Calculated properties

LaVSi (lanthanum vanadium silicide) [P4/nmm, #129] / r²SCAN / principal EFG component V_zz at the La site: -4.35 ×10²¹ V/m² / quadrupole asymmetry parameter for lanthanum: 0.08 / magnitude of e²qQ/h at the La site: 21.7 MHz / maximum lanthanum nuclear quadrupole resonance (NQR) frequency: 4.64 MHz / principal EFG component V_zz at the V site: 1.05 ×10²¹ V/m² / quadrupole asymmetry parameter for vanadium: 0.05
Ru-Ir-Bi compound RuIrBi6 [C2/m, #12] / r²SCAN+rVV10 / magnitude of e²qQ/h at the Ir site: 50.5 MHz / maximum iridium nuclear quadrupole resonance (NQR) frequency: 25.2 MHz
monoclinic fergusonite LuNbO4, substitutional tungsten on the niobium site / r²SCAN with HSE06 band edges / (+/0) donor level above the valence band: 4.01 eV / (+/0) donor level below the conduction band: 1.21 eV / (0/-) acceptor level above the valence band: 4.74 eV / (0/-) acceptor level below the conduction band: 0.49 eV
HKO8P2Zr [P2/c, #13], interstitial hydrogen / HSE / (+/-) transition level above the valence band: 4.16 eV / (+/-) transition level below the conduction band: 2.02 eV
Al2HfIr2Mn2Ta [P-4m2, #115] / r²SCAN / principal EFG component V_zz at the Ir site: 1.31 ×10²¹ V/m² / quadrupole asymmetry parameter for iridium: 0.56 / magnitude of e²qQ/h at the Ir site: 25.8 MHz / maximum iridium nuclear quadrupole resonance (NQR) frequency: 13.6 MHz
Sc6Pd5Au [Cmmm], 197Au Mössbauer spectrum / r²SCAN / quadrupole splitting ΔE_Q of Au: -0.16 mm/s
K3Tm3US8 [R-3m] / r²SCAN+rVV10 / abs(m_s) on U (SOC, no 4f moments): 1.77 μB
SnGe7Te8 [R3m], Te on Sn's site, in the growth that favours it most / r²SCAN+rVV10 with HSE06 band edges / defect formation energy at the valence band maximum (q = 0): 1.27 eV / defect formation energy at the valence band maximum (q = -2): 1.36 eV
Sr2MgIrO6 [Fm-3m] / r²SCAN / Curie–Weiss temperature: -573 K
Na2Ni2MnO6 [C2/m] / r²SCAN / Curie–Weiss temperature: -90 K
Rb2SnAs2 (rubidium tin arsenide) [Ibam, #72], hole carriers / HSE06+SOC / highest power factor normalised by the relaxation time at 300 K with a Seebeck coefficient of magnitude no less than 100 microvolts per K: 6.1 ×10¹⁰ W/(m K² s)
Ca2YNbO6 [P21/c] / r²SCAN / electron polaron effective mass: 2.5 m₀
V-Fe-Ir compound VFeIr6 [P4/mmm, #123] / r²SCAN+SOC / MAE per unit volume: 1.58 MJ/m³ / anisotropy energy E_ani: 1.1 meV per magnetic atom
Ba3YIr2O9 (barium yttrium iridium oxide) [P-3m1, #164] / HSE / computed direct band gap: 0.55 eV
Zr0.875Cr0.125O2 [P21/c, #14], random solid solution / r²SCAN / net spin moment m_s: 0.00 μB/atom / excess volume relative to Vegard's law: 0.3 %
NiAuAl [I4mm] / r²SCAN / magnitude of e²qQ/h at the Au site: 171 MHz / maximum gold nuclear quadrupole resonance (NQR) frequency: 85.6 MHz